Na$_3$TlSe in I4/mmm by r²SCAN+rVV10 → net magnetic moment 0.0 μB per atom